Calculated properties

SnSi₃S₈ (C2), +3.6% shear strain between [010] and [001] by PW91 → conduction-band effective mass 0.62 m₀
ScGaAl2N4 (P4mm) by PBE (remark: doubtful) → conduction-band effective mass 0.24 m₀
SnGeSiS6 (Cc), -3% biaxial strain in the (001) plane, other dimensions held by PBE → conduction-band effective mass 0.53 m₀
YLuTa₂O₈ (P2) by SCAN → conduction-band effective mass 1.83 m₀
Re₂O₄Cl₅ (P1), -0.75% biaxial strain in the (001) plane by rev-vdW-DF2 (remark: doubtful) → conduction-band effective mass 4.26 m₀
KBiZr₂O₆ (P4/mmm) by SCAN → conduction-band effective mass 0.46 m₀
NaYbS₂ (R3̄m) by PBEsol → conduction-band effective mass 0.49 m₀
InGa₃Al₂N₆ (Pm), +2% uniaxial strain along [010] by r²SCAN → conduction-band effective mass 0.20 m₀
Na3AlCSe (Ima2), -1% biaxial strain in the (001) plane by WC → conduction-band effective mass 0.17 m₀
AlIn₃P₄ (P4̄3m), on the lattice of AlIn3As4 by PBE → conduction-band effective mass 0.03 m₀
NaAgH₂O₂ (P2₁2₁2) by PBE → conduction-band effective mass 1.71 m₀
ZrHfO₄ (P2₁) by PBE → conduction-band effective mass 1.51 m₀
GeSiO₄ (C2) by PBE → conduction-band effective mass 0.60 m₀
GaIn₃O₆ (Pm), +3% uniaxial strain along [100] by PBEsol → conduction-band effective mass 0.15 m₀
Mo₄S₅Se₃ (P3m1), -2% biaxial strain in the (0001) plane by rev-vdW-DF2 → conduction-band effective mass 0.71 m₀
YAlGaN₃ (P3m1), on the lattice of YScGaN3 by PBE → conduction-band effective mass 0.38 m₀
HfTi₃O₈ (C2/m), -1.5% uniaxial strain along [001] by WC → conduction-band effective mass 0.91 m₀
MgZn₃O₄ (Pmm2), -0.75% biaxial strain in the (001) plane by PBE → conduction-band effective mass 0.20 m₀
39R-SiC (R3m) by mBJ → conduction-band effective mass 0.52 m₀ [measured: SiC (α, wurtzite, P63mc): electron mass 0.6 m_e]
Hf₂GeSiO₈ (Pm) by SCAN → conduction-band effective mass 0.50 m₀
Mg2ZrTiO6 (R3) by LDA (remark: doubtful) → conduction-band effective mass 2.21 m₀
wurtzite AlSb (P6₃mc), -4.5% biaxial strain in the (0001) plane, other dimensions held by PBE → conduction-band effective mass 0.28 m₀ [measured: unstrained AlSb (F-43m): electron mass 0.3 m_e (approximate)]
PbS (Cmcm) by LDA → conduction-band effective mass 0.20 m₀ [measured: PbS (Fm-3m): electron mass 0.16 m_e (300 K, n-type, 1-17e17 cm-3, apparent Faraday mass assuming spherical energy surfaces, Faraday rotation)]
Pb₂BiTaO₆ (Amm2) by r²SCAN → conduction-band effective mass 0.56 m₀